formula & space group & theory & result \\
\hline
monoclinic RbP$_2$IO$_8$ & C2/m & DFT-r2SCAN & ⟨V$_{Bader}$⟩(Rb) 27.2 Å3; ⟨V$_{Bader}$⟩(P) 3.0 Å3; ⟨V$_{Bader}$⟩(I) 12.6 Å3; ⟨V$_{Bader}$⟩(O) 16.6 Å3 \\
Pd4AuB & C2/c & DFT-r2SCAN & ⟨V$_{Bader}$⟩(Pd) 15.4 Å3; ⟨V$_{Bader}$⟩(Au) 18.2 Å3; ⟨V$_{Bader}$⟩(B) 5.8 Å3 \\
rhombohedral Mn$_3$WO$_6$ & R$\bar{3}$ & r2SCAN+U & ⟨V$_{Bader}$⟩(Mn) 10.4 Å3; ⟨V$_{Bader}$⟩(W) 8.4 Å3; ⟨V$_{Bader}$⟩(O) 13.4 Å3 \\
trigonal Mn$_2$Co$_4$Zn$_3$ & P$\bar{3}$m1 & DFT-r2SCAN & ⟨V$_{Bader}$⟩(Mn) 11.2 Å3; ⟨V$_{Bader}$⟩(Co) 12.5 Å3; ⟨V$_{Bader}$⟩(Zn) 11.9 Å3 \\
orthorhombic CuNiSnO$_4$ & Imma & r2SCAN+U & ⟨V$_{Bader}$⟩(Cu) 11.2 Å3; ⟨V$_{Bader}$⟩(Ni) 8.6 Å3; ⟨V$_{Bader}$⟩(Sn) 9.8 Å3; ⟨V$_{Bader}$⟩(O) 12.2 Å3 \\
tetragonal MgBi$_2$ & I4/mmm & r2SCAN+rVV10 & ⟨V$_{Bader}$⟩(Mg) 7.3 Å3; ⟨V$_{Bader}$⟩(Bi) 39.2 Å3 \\
triclinic C$_{21}$H$_{21}$NO & P1 & r2SCAN+rVV10 & ⟨V$_{Bader}$⟩(C) 10.4 Å3; ⟨V$_{Bader}$⟩(H) 6.5 Å3; ⟨V$_{Bader}$⟩(O) 17.7 Å3; ⟨V$_{Bader}$⟩(N) 10.1 Å3 \\
monoclinic K$_2$Nd$_2$PaSe$_6$ & C2/m & r2SCAN+rVV10 & ⟨V$_{Bader}$⟩(K) 22.3 Å3; ⟨V$_{Bader}$⟩(Nd) 20.1 Å3; ⟨V$_{Bader}$⟩(Pa) 21.4 Å3; ⟨V$_{Bader}$⟩(Se) 40.9 Å3 \\
rhombohedral potassium diiodoaurate (KAuI$_2$) & R$\bar{3}$m & r2SCAN+rVV10 & ⟨V$_{Bader}$⟩(K) 23.1 Å3; ⟨V$_{Bader}$⟩(Au) 37.9 Å3; ⟨V$_{Bader}$⟩(I) 54.4 Å3 \\
Sc3TiAs4 & Cmmm & DFT-r2SCAN & ⟨V$_{Bader}$⟩(Sc) 10.9 Å3; ⟨V$_{Bader}$⟩(Ti) 10.8 Å3; ⟨V$_{Bader}$⟩(As) 28.3 Å3 \\
rhombohedral Sm$_4$Ge$_3$S$_{12}$ & R3c & DFT-r2SCAN & ⟨V$_{Bader}$⟩(Sm) 17.9 Å3; ⟨V$_{Bader}$⟩(Ge) 12.1 Å3; ⟨V$_{Bader}$⟩(S) 26.4 Å3 \\
Ag2ZnAl2 & C2/c & DFT-r2SCAN & ⟨V$_{Bader}$⟩(Ag) 19.7 Å3; ⟨V$_{Bader}$⟩(Zn) 15.2 Å3; ⟨V$_{Bader}$⟩(Al) 12.7 Å3 \\
tetragonal Ca$_3$Ni$_4$Si$_4$N$_3$ & I4/mmm & DFT-r2SCAN & ⟨V$_{Bader}$⟩(Ca) 12.3 Å3; ⟨V$_{Bader}$⟩(Ni) 14.2 Å3; ⟨V$_{Bader}$⟩(Si) 11.7 Å3; ⟨V$_{Bader}$⟩(N) 17.5 Å3 \\
triclinic Cs$_2$Ni(NO$_3$)$_4$ & P$\bar{1}$ & r2SCAN+U & ⟨V$_{Bader}$⟩(Cs) 36.5 Å3; ⟨V$_{Bader}$⟩(Ni) 9.5 Å3; ⟨V$_{Bader}$⟩(N) 5.9 Å3; ⟨V$_{Bader}$⟩(O) 16.0 Å3 \\
monoclinic Y$_2$RhSi$_2$ & C2/m & DFT-r2SCAN & ⟨V$_{Bader}$⟩(Y) 16.1 Å3; ⟨V$_{Bader}$⟩(Rh) 21.6 Å3; ⟨V$_{Bader}$⟩(Si) 22.2 Å3 \\
orthorhombic sodium niobium oxide (NaNbO$_3$) & Pna2$_1$ & DFT-r2SCAN & ⟨V$_{Bader}$⟩(Na) 8.1 Å3; ⟨V$_{Bader}$⟩(Nb) 9.0 Å3; ⟨V$_{Bader}$⟩(O) 14.0 Å3 \\
monoclinic Cs$_2$BaCd$_2$O$_4$ & C2/m & DFT-r2SCAN & ⟨V$_{Bader}$⟩(Cs) 36.0 Å3; ⟨V$_{Bader}$⟩(Ba) 24.2 Å3; ⟨V$_{Bader}$⟩(Cd) 20.3 Å3; ⟨V$_{Bader}$⟩(O) 16.6 Å3 \\
C5H8AgBrN2 & C2/c & r2SCAN+rVV10 & ⟨V$_{Bader}$⟩(Ag) 21.5 Å3; ⟨V$_{Bader}$⟩(C) 9.4 Å3; ⟨V$_{Bader}$⟩(N) 12.3 Å3; ⟨V$_{Bader}$⟩(H) 6.7 Å3; ⟨V$_{Bader}$⟩(Br) 36.6 Å3 \\
monoclinic cobalt diphosphide (CoP$_2$) & P2$_1$/c & DFT-r2SCAN & ⟨V$_{Bader}$⟩(Co) 9.8 Å3; ⟨V$_{Bader}$⟩(P) 14.5 Å3 \\
tetragonal Sc$_5$Ru$_4$Ge & P4/mmm & DFT-r2SCAN & ⟨V$_{Bader}$⟩(Sc) 10.2 Å3; ⟨V$_{Bader}$⟩(Ru) 23.1 Å3; ⟨V$_{Bader}$⟩(Ge) 23.4 Å3 \\
tetragonal La$_2$RuAu & P4/mmm & DFT-r2SCAN & ⟨V$_{Bader}$⟩(La) 21.6 Å3; ⟨V$_{Bader}$⟩(Ru) 25.8 Å3; ⟨V$_{Bader}$⟩(Au) 29.1 Å3 \\
monoclinic BiInGa$_2$S$_6$ & C2/c & DFT-r2SCAN & ⟨V$_{Bader}$⟩(Bi) 21.8 Å3; ⟨V$_{Bader}$⟩(In) 15.6 Å3; ⟨V$_{Bader}$⟩(Ga) 12.9 Å3; ⟨V$_{Bader}$⟩(S) 28.3 Å3 \\
ZnTc2O8 & P-3m1 & r2SCAN+rVV10 & ⟨V$_{Bader}$⟩(Zn) 8.3 Å3; ⟨V$_{Bader}$⟩(Tc) 10.9 Å3; ⟨V$_{Bader}$⟩(O) 16.8 Å3 \\
monoclinic Li$_4$CdGe$_2$S$_7$ & Cc & DFT-r2SCAN & ⟨V$_{Bader}$⟩(Li) 3.7 Å3; ⟨V$_{Bader}$⟩(Cd) 20.3 Å3; ⟨V$_{Bader}$⟩(Ge) 12.9 Å3; ⟨V$_{Bader}$⟩(S) 33.2 Å3 \\